Calculated properties

orthorhombic La2B3C2 in Cmmm, #65, (110) surface plane by DFT-r2SCAN => specific surface energy 1.21 J m-2
orthorhombic SrZn2O3 in Pmn21, #31 by DFT-r2SCAN => modulus of rigidity 39 GPa, tensile modulus 105 GPa
trigonal AgScSe2 in P-3m1, #164 by DFT-r2SCAN => magnetic moment per atom 0.00 μ_B/atom
hexagonal Pt3AuB in P-62m, #189, element: Pt by PBEsol, harmonic => lowest Γ-point optical phonon frequency (PBEsol, negative if imaginary) 20 cm⁻¹, GGA-PBEsol frequency of the top Gamma-point phonon excluding the LO shift 527 cm⁻¹, minimum phonon wavenumber over wave vectors that double the unit cell (DFT-PBEsol, negative when imaginary) 14 cm⁻¹, largest imaginary phonon frequency from PBEsol (shown as negative, 0 if none) 0 cm⁻¹, ω_max (PBEsol phonons) 645 cm⁻¹, ⟨ωph⟩ from PBEsol 185 cm⁻¹